| crystal | symmetry | case | functional | K_0 [GPa] |
|---|---|---|---|---|
| Be3 Fe1 | I4/mmm | spin polarisation off | DFT-r2SCAN | 175 |
| C1 Hf1 In1 Nb1 | P6_3mc | - | DFT-r2SCAN | 157 |